DFT results

- Mg3Ag5 [Cmmm]: LDA rigidity modulus 21 GPa, Young's modulus E 60 GPa
- InSbO4 [P4/m], face: (1 3 1): PBEsol area fraction of {131} facets in the Wulff shape 30 %
- GaRbTe₂ [I4/mcm]: HSE06 calculated electronic band gap 1.54 eV
- Bi₂C₂Sc₂Zr [R3̄m]: r2SCAN+D4 ρ 7.40 g/cc, energy relative to competing phases 73 meV per atom, DOS at EF 0.22 per eV per atom
- Al₄GePd₈Zn₃ [Pm3̄m]: r²SCAN atomic volume 14.2 Å3/atom
- Ca3BiI3 [I4132], interstitial H: the study of a defect (r2SCAN+rVV10, against HSE06's band edges) formation energy of the defect with the Fermi level at mid-gap, under growth conditions that favour it 1.42 eV, formation energy of H_i⁺ at the VBM 0.65 eV
- ordered In₀.₁₂₅Ga₀.₈₇₅N [Cm]: HSE06 calculated electronic band gap 2.71 eV
- LiSr2CuAs2 [Pmmn], (012) surface: r2SCAN+rVV10 surface formation energy 0.88 J/m²
- CuO₆ScY₂ [P1̄], neutral O vacancy: r²SCAN M_tot(with vacancy) − M_tot(pristine) 2 μB
- Li₂Mg₂O₉W₂ [P3c1]: r²SCAN total magnetic moment per atom 0.00 μ_B/atom
- H₆K₃Lu [P2₁/c], (101) slab: r²SCAN (remark: about 1.2 eV more on a face of like energy) ionization potential (semilocal DFT) 4.44 eV, electron affinity (semilocal DFT) 0.91 eV
- Zr2Ge3 [Pmmn]: r²SCAN rigidity modulus 74 GPa, Young's modulus E 185 GPa
- Pr₃SbSe₃ [I4₁32]: r2SCAN+rVV10 (remark: 4f moments left out) total magnetic moment per atom 0.00 μ_B/atom
- Na2Zr6C5 [P-3m1]: r2SCAN+rVV10 atomic volume 17.0 Å3/atom
- NaPSn [Pnma]: r2SCAN+rVV10 total magnetic moment per atom 0.00 μ_B/atom
- B₆O₂RbSc₄ [R3̄m]: r2SCAN+rVV10 enthalpy of formation -1.51 eV atom⁻¹